Computed values

crystal & symmetry & case & method & remark & result \\
\hline
wolframite-type NiMoO$_{4}$ & - & bismuth replacing nickel, 1-in-4 replacement & r²SCAN & not the ground state & total spin moment per cell 5 μB; maximum site-projected spin moment 1.624 μB \\
Na5LaW4O16 & I41/a & Hg substituting for Na (6-fold site), 1 in 10 & BEEF-vdW & - & total spin moment per cell 0.998 μB; maximum site-projected spin moment 0.412 μB \\
SrCrF$_{4}$ & I4/mcm & sulfur replacing fluorine, 1-in-16 replacement & r²SCAN & - & total spin moment per cell 15 μB; maximum site-projected spin moment 3.227 μB \\
zinc-blende BeS & - & bismuth replacing beryllium, dopant: Bi, 6.25% & BEEF-vdW & doubtful: the moment doesn't fit the electron count, so bands are partly filled on this k-mesh & total spin moment per cell 0.774 μB; maximum site-projected spin moment 0.181 μB \\
argutite (GeO$_{2}$) & - & zinc replacing germanium, 1-in-16 replacement & r²SCAN+rVV10 & doubtful: the moment doesn't fit the electron count, so bands are partly filled on this k-mesh & total spin moment per cell 1.139 μB; maximum site-projected spin moment 0.202 μB \\
Co$_{5}$Ni$_{2}$Ge$_{4}$ & P3m1 & platinum replacing cobalt (next to 7 Co, 6 Ge and 1 Ni), 1-in-15 replacement & PBEsol & doubtful & total spin moment per cell 7.637 μB \\
MgCdSeTe & R3m & Bi substituting for Cd, 1 in 16 & WC & doubtful: the moment doesn't fit the electron count, so bands are partly filled on this k-mesh & total spin moment per cell 0.750 μB; maximum site-projected spin moment 0.327 μB \\
Ca$_{2}$MnI$_{6}$ & - & tellurium replacing iodine in a sheet, 1-in-24 replacement & r²SCAN+rVV10 & - & total spin moment per cell 19 μB; maximum site-projected spin moment 4.662 μB \\
ilmenite-type ZnSnO$_{3}$ & - & yttrium replacing tin, 1-in-8 replacement & PBEsol+U & - & total spin moment per cell 0.998 μB; maximum site-projected spin moment 0.083 μB \\
In$_{5}$GaP$_{5}$As & P3m1 & carbon replacing phosphorus (site 4 of 5), 1-in-20 replacement & r²SCAN & doubtful & total spin moment per cell 0.468 μB; maximum site-projected spin moment 0.049 μB \\
ZnAl$_{2}$O$_{4}$ spinel & Fd$\bar{3}$m & cadmium replacing aluminum, 1-in-16 replacement & LDA & - & total spin moment per cell 0.999 μB; maximum site-projected spin moment 0.114 μB \\
Tl2MoO4 & C2 & Pb substituting for Tl (6-fold site), 1 in 8 & rev-vdW-DF2 & - & total spin moment per cell 0.998 μB; maximum site-projected spin moment 0.171 μB \\